Task: estimate the DFT (PBEsol) result for the (1 1 0) facet of RhPt$_{2}$Al$_{3}$ (space group P4/mmm, no. 123) (slab thickness = 6.2 Å).
Answer: electronic density of states near the Fermi level (within about 0.2 eV) 0.447 states/eV per atom